Simulation summary

1. ZnInGaO4 (space group R3m), V on In's site, ordered model, charge +2, no free-carrier scattering, 1e20 defects/cm³: PBEsol (partly with r²SCAN force constants) + T-matrix and Boltzmann transport (remark: the same calculation in r2SCAN missed its lab check on dopants that give free carriers; the defect's scattering is probably a little low; the change in the bonds probably reaches beyond the atoms calculated; the real, disordered material conducts heat much less well) lattice thermal conductivity at 300 K (along c) 13.3 W/(m K)
2. 4H-carborundum (space group P6_3mc), Fe_Si, 4H polytype, hexagonal (h) Si site, charge +2, 2 unpaired electrons, no free-carrier scattering, 1e20 defects/cm³, averaged over directions: PBEsol (partly with r²SCAN force constants) + T-matrix and Boltzmann transport (remark: the same calculation in r2SCAN missed its lab check on dopants that give free carriers; the defect's scattering is probably a little low; leaves out scattering by the defect's spin or reorientation; from a small supercell, whose images affect the defect strongly; sensitive to a small gap between the defect's levels) lattice thermal conductivity at 300 K (with only the defect's force-constant change) 300 W/(m K)